Computed values

Crystal, Space group, Case, Theory, Remark, Result
Al7BN8, Cm, "point defect C_N, ordered alloy, substitution at a 2a site surrounded by 1 boron and 3 aluminum atoms, on average 1.83 Å away", HSE06, the host's gap may be too narrow; not checked against measurements, (3+/2+) defect level above the top of the valence band 0.69 eV; (3+/2+) defect level below the bottom of the conduction band 4.37 eV; (2+/+) defect level above the top of the valence band 1.16 eV; (2+/+) defect level below the bottom of the conduction band 3.89 eV
rutile SnO2, P42/mnm, "Mg on Sn's site, in its lowest form at each charge", HSE06, not checked against measurements, (−/2−) defect level above the top of the valence band 1.20 eV; pressure coefficient of ε(-1/-2) − EV 0 meV/GPa; pressure coefficient of the depth of the (-1/-2) charge transition level below the conduction band edge 55 meV/GPa
monoclinic HfO2, -, point defect Ni_Hf, r²SCAN with HSE06 band edges, less sure for a partly filled d or f shell; a charge may not be stable; an unsure finite-size correction; the host's gap may be too narrow; this method missed its lab check, (3−/4−) defect level above the top of the valence band 5.66 eV; (3−/4−) defect level below the bottom of the conduction band 0.02 eV
Si_ad on free-standing ML 2H-MoSe2, -, -, HSE06, the defect holds the carrier little better than the perfect sheet does; the same atoms are lower as another defect; such values missed their lab check, (0/−) defect level above the top of the valence band 2.20 eV; (0/−) defect level below the bottom of the conduction band -0.22 eV; vacuum-referenced (0/-1) charge transition level -3.53 eV
W on Se's site beside a vacancy of Se across the layer in free-standing monolayer 2H-WSe2, -, -, rev-vdW-DF2, such values missed their lab check, (0/−) defect level above the top of the valence band 1.45 eV; (0/−) defect level below the bottom of the conduction band 0.15 eV; vacuum-referenced (0/-1) charge transition level -3.87 eV
Zn substituting for Ga in free-standing monolayer GaSe, -, -, HSE06, such values missed their lab check, (+/0) defect level above the top of the valence band 0.57 eV; (+/0) defect level below the bottom of the conduction band 2.28 eV; vacuum-referenced (+1/0) charge transition level -5.75 eV; (0/−) defect level above the top of the valence band 1.04 eV; (0/−) defect level below the bottom of the conduction band 1.80 eV; vacuum-referenced (0/-1) charge transition level -5.27 eV
wurtzite GaN, P63mc, "Na on Ga's site, net spin 2 μB at charge 0 and 1 μB at charge -1", HISS, this method missed its lab check, (0/−) defect level above the top of the valence band 1.25 eV; (0/−) defect level below the bottom of the conduction band 2.81 eV
AlAs4In3, P-43m, "point defect B_As, alloy with ordered site occupancies", G0W0@r²SCAN + r²SCAN+rVV10 relaxation energies, "spin-orbit coupling matters here, and is left out; not converged with the cell's size; not checked against measurements", (−/2−) defect level above the top of the valence band 0.48 eV
coplanar C_S–V_S defect pair in 2D 2H-MoS2 (free-standing monolayer), -, -, HSE06, such values missed their lab check, (+/0) defect level above the top of the valence band -0.05 eV; (+/0) defect level below the bottom of the conduction band 2.27 eV; vacuum-referenced (+1/0) charge transition level -6.43 eV; (0/−) defect level above the top of the valence band 1.33 eV; (0/−) defect level below the bottom of the conduction band 0.89 eV; vacuum-referenced (0/-1) charge transition level -5.04 eV
a vacancy of Pt in free-standing monolayer 1T-PtSe2, -, -, HSE06, such values missed their lab check, (0/−) defect level above the top of the valence band 1.68 eV; (0/−) defect level below the bottom of the conduction band 0.30 eV; vacuum-referenced (0/-1) charge transition level -4.45 eV
substitutional nitrogen impurity (N_O) in amorphous In-Ga-Zn-O of composition In:Ga:Zn = 1:2:1, -, "O site with Ga–O = 1.84 Å, Zn–O = 1.92 Å and In–O = 2.10 Å before defect formation", r2SCAN, "a learned potential made the glass; not checked against measurements, and a related check on crystals missed; one site in one model; includes a lasting rearrangement of the glass", (+/−) defect level above the top of the valence band 0.82 eV
HfZrO4, Pc, "Pt on Hf's site, net spin 1 μB at charge +1 and 0 μB at charge 0", HISS, this method missed its lab check, (+/0) defect level above the top of the valence band 1.45 eV; (+/0) defect level below the bottom of the conduction band 5.04 eV
cubic Dy2O3, -, point defect Ta_i, HSE06, "a lower state may be missing; spin-orbit coupling matters here, and is left out; less sure for a partly filled d or f shell; an unsure finite-size correction; a charge may not be stable; the host's gap may be too narrow; this method missed its lab check", (5+/4+) defect level above the top of the valence band 2.77 eV; (5+/4+) defect level below the bottom of the conduction band 2.70 eV
B-O5Ta2, C2/c, point defect K_Ta, DD-RSH-CAM, -, (+/−) defect level above the top of the valence band 2.33 eV; (+/−) defect level below the bottom of the conduction band 3.32 eV
ferroelectric LiO3Ta, -, point defect Mg_Li, DD-RSH-CAM, this method missed its lab check, (+/0) defect level above the top of the valence band 6.17 eV; (+/0) defect level below the bottom of the conduction band 0.45 eV
α-quartz SiO2, P3221, interstitial As, HSE06, a lower state may be missing; a charge may not be stable; the host's gap may be too narrow; this method missed its lab check, (2+/+) defect level above the top of the valence band 3.02 eV; (2+/+) defect level below the bottom of the conduction band 4.81 eV; (+/0) defect level above the top of the valence band 3.11 eV; (+/0) defect level below the bottom of the conduction band 4.71 eV